DFT results

1. α-cristobalite SiO2(101) surface with a single-silanol density of 4.9 nm⁻², reaction O-SiMe3* + InMe3 → O-InMe2* + SiMe4 (inhibitor's displacement; following O-H* + SiMe3(NMe2) → O-SiMe3* + HNMe2; the grafted Si is bonded to one O of the surface), cell cross-section 1.63 nm² parallel to the surface: transition-state theory on r2SCAN+rVV10 (remark: not checked against measurements) log10 of the rate constant of crossing the barrier in s⁻¹ (from the adsorbed state, 100 °C) -16.5, log10 of the rate constant of crossing the barrier in s⁻¹ (from the adsorbed state, 200 °C) -10.3, log10 of the rate constant of crossing the barrier in s⁻¹ (from the adsorbed state, 300 °C) -6.3, log10 of the rate constant of crossing the barrier in s⁻¹ (from the adsorbed state, 400 °C) -3.5
2. stepped 4H-SiC(000-1) surface with bilayer steps, H-terminated except at the reaction site, reaction C3H8(g) → CH(CH3)2* + H* (dissociative adsorption) at two neighbouring atoms of a step's edge (bare Si and bare Si), cell cross-section 2.62 nm² parallel to the surface: transition-state theory on HSE06-D3(BJ)//r2SCAN+rVV10 (remark: r2SCAN+rVV10 missed its lab check on barriers; a spin crossing wasn't calculated; a structure isn't fully relaxed) log10 of the rate constant of crossing the barrier in s⁻¹ (from the adsorbed state, 1100 °C) 10.3
3. H-passivated Si(001)-(2×1) with rebonded SB step edges, reaction Si3H8(g) + H* → Si2H5* + SiH4(g) (exchange with a surface group; the molecule's Si atom gives one of its own H atoms to the leaving group, and takes the surface's) at a surface Si atom that is rebonded to a step, cell cross-section 4.73 nm² parallel to the surface: transition-state theory on rev-vdW-DF2//r2SCAN+rVV10 (remark: not checked against measurements) log10 of the rate constant of crossing the barrier in s⁻¹ (from the adsorbed state, 800 °C) 4.7, log10 of the rate constant of crossing the barrier in s⁻¹ (from the adsorbed state, 1000 °C) 5.9
4. hydroxylated β-Ga2O3(010), with 5.8 terminal OH and 5.8 bridging OH per nm², reaction O-H* + (O)2GaEt* → (O)3Ga* + C2H6 (later ligand exchange; following O-H* + GaEt3 → O-GaEt2* + C2H6 and then O-H* + O-GaEt2* → (O)2GaEt* + C2H6; the grafted Ga is bonded to two O and two OH of the surface), 1.37 nm² cell: transition-state theory on rev-vdW-DF2//r2SCAN+rVV10 (remark: r2SCAN+rVV10 missed its lab check on barriers) log10 of the rate constant of crossing the barrier in s⁻¹ (100 °C) -6.1, log10 of the rate constant of crossing the barrier in s⁻¹ (200 °C) -2.1, log10 of the rate constant of crossing the barrier in s⁻¹ (300 °C) 0.5, log10 of the rate constant of crossing the barrier in s⁻¹ (400 °C) 2.4
5. Ru(0001) at a terrace loading of 8.9 O/nm², etch step *RuO + *O → RuO2(g) (the Ru is an adatom, and takes O from the terrace), simulation cell with a 1.01 nm² cross-section parallel to the surface: transition-state theory on RPBE//r2SCAN+rVV10 (remark: not checked against measurements; the products lie above the transition state) log10 of the rate constant of crossing the barrier in s⁻¹ (25 °C) 5.4, log10 of the rate constant of crossing the barrier in s⁻¹ (250 °C) 8.9, log10 of the rate constant of crossing the barrier in s⁻¹ (600 °C) 10.7
6. β-Si3N4(0001) terminated with 6.0 NH2 and 6.0 NH groups per nm², reaction N-H* + N-Hf(NMe2)3* → (N)2Hf(NMe2)2* + HNMe2 (later ligand exchange; following N-H* + Hf(NMe2)4 → N-Hf(NMe2)3* + HNMe2; the grafted Hf is bonded to one NH and one NH2 of the surface), cell cross-section 1.50 nm² parallel to the surface: transition-state theory on ωB97M-V//r2SCAN+rVV10 (remark: r2SCAN+rVV10 missed its lab check on barriers; the products lie above the transition state) log10 of the rate constant of crossing the barrier in s⁻¹ (100 °C) 4.3, log10 of the rate constant of crossing the barrier in s⁻¹ (200 °C) 6.1, log10 of the rate constant of crossing the barrier in s⁻¹ (300 °C) 7.2, log10 of the rate constant of crossing the barrier in s⁻¹ (400 °C) 8.0
7. otherwise clean Si(001)-2×1, reaction SiH3* → SiH2* + H* (decomposition of an adsorbed fragment; the group's H moves to a surface Si atom that is three or more bonds from its site, and its Si atom bonds to a surface Ge atom that is bonded to its site) at the two atoms of one dimer (Si-SiH3 and Ge-H), 2.36 nm² cell: transition-state theory on r2SCAN+rVV10 (remark: this method missed its lab check on barriers; a bare dimer is flat rather than buckled in some state; a lower path may exist; a spin crossing wasn't calculated; a structure isn't fully relaxed; its electronic state is in doubt) log10 of the rate constant of crossing the barrier in s⁻¹ (400 °C) 6.1, log10 of the rate constant of crossing the barrier in s⁻¹ (600 °C) 7.6, log10 of the rate constant of crossing the barrier in s⁻¹ (800 °C) 8.5, log10 of the rate constant of crossing the barrier in s⁻¹ (1000 °C) 9.1
8. clean (10-10) face of InN, reaction B(C2H5)3(g) → B(C2H5)2* + C2H5* (dissociative adsorption; B(C2H5)2 goes to the N atom and C2H5 to the In atom) at two bonded surface atoms (bare In and bare N), cell cross-section 1.61 nm² parallel to the surface: transition-state theory on r2SCAN+rVV10 (remark: this method missed its lab check on barriers) log10 of the rate constant of crossing the barrier in s⁻¹ (from the adsorbed state, 400 °C) 10.2, log10 of the rate constant of crossing the barrier in s⁻¹ (from the adsorbed state, 550 °C) 10.7, log10 of the rate constant of crossing the barrier in s⁻¹ (from the adsorbed state, 700 °C) 11.0
9. amorphous HfO2 with an areal OH density of 6.7 groups/nm², reaction O-H* + ZrCp(NMe2)3 → O-Zr(C5H5)(NMe2)2* + HNMe2 (first ligand exchange), cell cross-section 1.19 nm² parallel to the surface: transition-state theory on ωB97M-V//r2SCAN+rVV10 (remark: r2SCAN+rVV10 missed its lab check on barriers; a barrierless path may exist; one patch of a glass that a learned potential made) log10 of the rate constant of crossing the barrier in s⁻¹ (from the adsorbed state, 100 °C) 10.8, log10 of the rate constant of crossing the barrier in s⁻¹ (from the adsorbed state, 200 °C) 11.2, log10 of the rate constant of crossing the barrier in s⁻¹ (from the adsorbed state, 300 °C) 11.4, log10 of the rate constant of crossing the barrier in s⁻¹ (from the adsorbed state, 400 °C) 11.6
10. W(110) at a terrace loading of 5.3 Cl/nm², etch step *WCl3 + *Cl → WCl4(g) (the W is an adatom, and takes Cl from the terrace), simulation cell with a 1.13 nm² cross-section parallel to the surface: transition-state theory on r2SCAN+rVV10 (remark: not checked against measurements; the products lie above the transition state) log10 of the rate constant of crossing the barrier in s⁻¹ (from the start of the path, 25 °C) 1.1, log10 of the rate constant of crossing the barrier in s⁻¹ (from the start of the path, 250 °C) 6.0, log10 of the rate constant of crossing the barrier in s⁻¹ (from the start of the path, 600 °C) 8.6
11. 2×1-reconstructed Ge(001), otherwise H-terminated, reaction GeH3* → GeH* + H2(g) (elimination from an adsorbed fragment; the group's H leaves with one of its own H atoms) at the two atoms of one dimer (Ge-GeH3 and Ge-H), cell cross-section 2.56 nm² parallel to the surface: transition-state theory on RPBE//r2SCAN+rVV10 (remark: not checked against measurements; a higher saddle may lie on the way; the surface rearranged as it relaxed) log10 of the rate constant of crossing the barrier in s⁻¹ (300 °C) -0.7, log10 of the rate constant of crossing the barrier in s⁻¹ (400 °C) 1.4, log10 of the rate constant of crossing the barrier in s⁻¹ (500 °C) 2.9
12. otherwise clean Ge(001)-2×1 having one B atom as dimer partner of the first atom, reaction Cl* + H* → HCl(g) (recombinative desorption) at neighbouring atoms of two dimers in one row (Ge-Cl and Ge-H), cell cross-section 2.56 nm² parallel to the surface: transition-state theory on rev-vdW-DF2//r2SCAN+rVV10 (remark: r2SCAN+rVV10 missed its lab check on barriers; the products lie above the transition state) log10 of the rate constant of crossing the barrier in s⁻¹ (300 °C) 1.6, log10 of the rate constant of crossing the barrier in s⁻¹ (400 °C) 3.3, log10 of the rate constant of crossing the barrier in s⁻¹ (500 °C) 4.6